Task: estimate the r2SCAN+rVV10 result for the etch step (*Ge)GeI3 + I2(g) → *GeI + GeI4(g) (I2 breaking the last Ge-Ge back bond; once the site has reacted with 2 HI) on Ge(111) covered by 1 ML H (one per top Ge atom) (1.25 nm² surface cell).
Answer: product-state length of the new Ge-I bond 2.66 Å